VNa3Br6 in C2, #5, (100) slab, 13.4 Å film by DFT-PBEsol -> work function φ 5.19 eV
GaInSe2 in P-6m2, #187, Mg-on-Ga substitution (next to 1 In and 3 Se), 1 in 12 by GAM (remark: doubtful: the moment doesn't fit the electron count, so bands are partly filled on this k-mesh) -> total spin magnetic moment of the cell 0.556 μ_B, highest spin moment of any atom 0.073 μ_B
AuSr6Ba2 in Fm-3m, #225, neutral interstitial Ba, 36-atom cell, from the pure elements by mBEEF (remark: doubtful: it includes the strain energy of another functional's geometry) -> formation energy E_f 1.92 eV
In7GaTe3Se5 in P3m1, neutral Se vacancy (site 3 of 5), 48-atom cell, from the pure elements by HSE06+D3(BJ) (remark: doubtful: it includes the strain energy of another functional's geometry) -> formation energy E_f 3.08 eV
Cu4YLa3S4Te4 in P1, #1 by DFT-PBEsol -> V/N 22.1 Å³/atom
Al3CuRu in I4mm, #107 by MACE-MPA-0 (machine-learned potential) -> formation energy from the elements -0.43 eV atom⁻¹
ZnPdNbTi in P4mm, #99, (110) slab, 7.9 Å film by DFT-PBEsol -> work function φ 4.21 eV
AgSrBa2 in R3m, #160, neutral vacancy on the Ba sublattice (3-fold site), 28-atom cell, from the pure elements by DFT-HSE06 (remark: doubtful: it includes the strain energy of another functional's geometry) -> formation energy E_f 0.66 eV
Al3In3P4Sb2 in P1, #1, neutral interstitial Sb, 48-atom cell by SOGGA11-X -> calculated maximum gap around the Fermi energy 2.028 eV, calculated E_gap (HOMO-LUMO) 2.028 eV, total spin magnetic moment of the cell 1 μ_B, highest spin moment of any atom 0.355 μ_B
AgLaMgSi2 in I-4m2, #119, (100) slab, 4.2 Å film by PET-OMAD-S (machine-learned potential) -> E_surf 1.04 J m⁻²
Sr2RuNbO6 in Fm-3m by optB88-vdW -> near-Fermi-level density of states (DOS, window half-width ≈ 0.4 eV) 0.374 states/eV per atom, spin polarization near the Fermi level -31.31 %, highest spin moment of any atom 0.613 μ_B
V3Pd6Cu2Ag in Cmmm by DFT-PBEsol -> V/N 13.8 Å³/atom
MgSc2CSb in P2/m, B substituting for C, 1 in 6 by vdW-DF-C09 -> near-Fermi-level density of states (DOS, window half-width ≈ 0.4 eV) 0.411 states/eV per atom
Zn3Al2Zr3N8 in Cm, neutral Zr vacancy (site 2 of 2), 32-atom cell by DFT-PBEsol -> calculated maximum gap around the Fermi energy 1.543 eV, calculated E_gap (HOMO-LUMO) 0.000 eV
In5P3Sb2 in C2, #5, (100) slab, 9.7 Å film by DFT-r2SCAN -> E_surf 0.77 J m⁻²
Gd2O3, (0001)-oriented slab, about 12 Å thick by DFT-PBEsol -> magnetic moment per atom 2.80 μB/atom
Ag2ZnSiS4 in Pmn21 by PET-OMat-S+D3(BJ) (machine-learned potential) -> bulk modulus 67 GPa
AgPd3Hf2 in P4mm, #99, (110) slab, 4.8 Å film by DFT-r2SCAN -> near-Fermi-level density of states (DOS, window half-width ≈ 0.2 eV) 0.603 states/eV per atom
SrSiAs2O8 in C2/m, #12, (100) slab, 11.8 Å film by DFT-PBEsol -> work function φ 7.26 eV
NbCo2Te3 in P21/m by rVV10 -> formation energy from the elements -0.21 eV atom⁻¹
WAl3 in C2/m, Zr substituting for W (11-fold site), 6.25% Zr by DFT-r2SCAN -> a-axis lattice constant 16.37 Å, b-axis length 3.640 Å, lattice constant c 8.303 Å, ⟨dNN⟩ (dopant site, 11-fold coordination) 2.820 Å, relative change in volume per atom 0.924 %
Sn3TaSSe7 in Pm, #6 by r2SCAN+rVV10 (remark: doubtful: it includes the strain energy of another functional's geometry) -> formation energy from the elements -0.56 eV atom⁻¹
Zr3Mn3Ge2Si in P-62m, (10-10) surface, 5.7 Å film by HSEsol (remark: doubtful: it includes the strain energy of another functional's geometry) -> E_surf 2.45 J m⁻²
ZnCuPt2 in R-3m, #166 by DFT-PBEsol -> V/N 13.8 Å³/atom
PbSe in P63/mmc, (11-20) surface, 8.4 Å film by PET-OMAD-S (machine-learned potential) -> E_surf 0.36 J m⁻²
MgLa2Zn3In4 in C222, Ge substituting for In (site 2 of 3), 1 in 12 by DFT-r2SCAN -> near-Fermi-level density of states (DOS, window half-width ≈ 0.4 eV) 0.320 states/eV per atom
LiBa2Fe2N3 in C2/c by DFT-PBEsol -> near-Fermi-level density of states (DOS, window half-width ≈ 0.4 eV) 0.476 states/eV per atom, highest spin moment of any atom 1.595 μ_B
AgBaSbSe3 in P2_1/m, #11, (010) slab, 12.7 Å film by DFT-r2SCAN (remark: doubtful: it includes the strain energy of another functional's geometry) -> E_surf 0.43 J m⁻²
Mg2Zn3S4Se in Cm, neutral Mg vacancy (next to 3 S and 1 Se), 30-atom cell by DFT-r2SCAN (remark: doubtful: the moment doesn't fit the electron count, so bands are partly filled on this k-mesh) -> total spin magnetic moment of the cell 1.667 μ_B, highest spin moment of any atom 0.438 μ_B
Zn2Cd3S3Se2 in Imm2, #44 by DFT-HSE06 -> calculated maximum gap around the Fermi energy 1.945 eV, calculated E_gap (HOMO-LUMO) 1.945 eV
Ti3Ge in Cmcm, (110) surface, 10.0 Å film by WC -> near-Fermi-level density of states (DOS, window half-width ≈ 0.2 eV) 1.051 states/eV per atom
Ge3Si in R3m, #160, neutral vacancy on the Ge sublattice (site 4 of 6), 72-atom cell by DFT-HSE06 -> calculated maximum gap around the Fermi energy 0.508 eV